DFT results

LAK on r2SCAN geometries predicts that an In atom (neighbours O at 2.02, 2.07, 2.12, 2.22 and 2.25 Å; nearest metal Ga at 3.07 Å; 2.33 Å from the defect) at an O vacancy (charge +2; the missing O was bonded to 3 In and 1 Zn; nearest metals In at 2.2 Å, In at 2.3 Å, In at 2.6 Å, Zn at 2.7 Å and Ga at 3.1 Å) in non-crystalline InGaZnO4 formed by cooling at 3 kelvin per picosecond (remark: such values missed their lab check, which had only other elements; a learned potential made the glass) has a quadrupole coupling C_Q of ¹¹⁵In of 92 MHz and a field-gradient asymmetry η of 0.69.
LAK on r2SCAN geometries gives an In atom (bonded to 5 O and 1 H; to 6 O without the defect; 2.07 Å from the defect) at an O vacancy holding two H (charge 0; as two H on metals; the missing O was bonded to 2 In and 2 Ga; nearest metals Ga at 2.1 Å, In at 2.1 Å, Ga at 2.2 Å, In at 2.5 Å and Ga at 3.3 Å) in amorphous In-Ga mixed oxide with a molar In-to-Ga ratio of 3:1 (remark: such values missed their lab check, which had only other elements; a learned potential made the glass; the sign means little, as η is near 1) a quadrupole coupling C_Q of ¹¹⁵In of -211 MHz.
HSE06 on r2SCAN geometries predicts that an In atom (bonded to 5 O; to 6 O without the defect; 2.70 Å from the defect) at an O vacancy holding two H (charge 0; as two H on metals; the missing O was bonded to 4 In; nearest metals In at 2.1 Å, In at 2.4 Å, In at 2.7 Å, In at 2.8 Å and In at 3.5 Å) in amorphous In2O3 (a-In2O3) (remark: such values missed their lab check, which had only other elements; a learned potential made the glass; includes a lasting rearrangement of the glass) has a quadrupole coupling C_Q of ¹¹⁵In of 215 MHz.
HSE06 on r2SCAN geometries predicts that an In atom (bonded to 5 O at 2.08 to 2.19 Å) in amorphous In-Ga-Zn-O (In:Ga:Zn = 3:1:2) (melt-quench model no. 1, without defects) (remark: such values missed their lab check, which had only other elements; a learned potential made the glass) has a quadrupole coupling C_Q of ¹¹⁵In of 291 MHz.